the Ca-Au compound Ca$_5$Au$_3$ (I4/mcm) was studied in DFT-r2SCAN, where its modulus of rigidity (G) equals 15.6 GPa, its tensile modulus equals 41.6 GPa, its Poisson's ratio equals 0.33, its calculated density equals 5.92 g/cc, its bulk modulus −V(∂P/∂V) equals 41.2 GPa and its universal anisotropy factor A$_U$ equals 0.36.
Within DFT-r2SCAN, Zr$_2$CoAs (zirconium cobalt arsenide) (P2$_1$/m) is found to have a modulus of rigidity (G) of 80.6 GPa, a tensile modulus of 202 GPa, a Poisson's ratio of 0.25, a calculated density of 7.41 g/cc, a bulk modulus −V(∂P/∂V) of 136 GPa and a universal anisotropy factor A$_U$ of 0.30.
Cs$_2$KPaS$_4$ (cesium potassium protactinium sulfide) (P2/m) was studied in r2SCAN+rVV10, where its modulus of rigidity (G) equals 17.9 GPa, its tensile modulus equals 45.2 GPa, its Poisson's ratio equals 0.26, its calculated density equals 4.32 g/cc, its bulk modulus −V(∂P/∂V) equals 31.3 GPa and its universal anisotropy factor A$_U$ equals 0.65.
Within DFT-r2SCAN, CaCoRhB$_2$ (calcium cobalt rhodium boride) (I$\bar{4}$m2) is found to have a modulus of rigidity (G) of 73.9 GPa, a tensile modulus of 178 GPa, a Poisson's ratio of 0.21, a calculated density of 5.47 g/cc, a bulk modulus −V(∂P/∂V) of 90.9 GPa and a universal anisotropy factor A$_U$ of 1.4.
Within DFT-r2SCAN, the Sc-Zr compound ScZr$_8$ (P6/mmm) is found to have a modulus of rigidity (G) of 56.1 GPa, a tensile modulus of 140 GPa, a Poisson's ratio of 0.25, a calculated density of 6.19 g/cc, a bulk modulus −V(∂P/∂V) of 93.2 GPa and a universal anisotropy factor A$_U$ of 0.28.
Within DFT-r2SCAN, the Pd-Cu-Au compound Pd$_2$Cu$_9$Au (P4/mmm) is found to have a modulus of rigidity (G) of 56.5 GPa, a tensile modulus of 152 GPa, a Poisson's ratio of 0.35, a calculated density of 10.8 g/cc, a bulk modulus −V(∂P/∂V) of 167 GPa and a universal anisotropy factor A$_U$ of 1.2.
the Zr-Mn-Au compound Zr$_5$Mn$_4$Au (P4/mmm) was studied in DFT-r2SCAN, where its modulus of rigidity (G) equals 42.5 GPa, its tensile modulus equals 110 GPa, its Poisson's ratio equals 0.30, its calculated density equals 7.57 g/cc, its bulk modulus −V(∂P/∂V) equals 90.8 GPa and its universal anisotropy factor A$_U$ equals 1.4.
Within DFT-r2SCAN, Mg2AuZn3 (R-3m) is found to have a modulus of rigidity (G) of 51.7 GPa, a tensile modulus of 130 GPa, a Poisson's ratio of 0.26, a calculated density of 7.39 g/cc, a bulk modulus −V(∂P/∂V) of 89.1 GPa and a universal anisotropy factor A$_U$ of 0.39.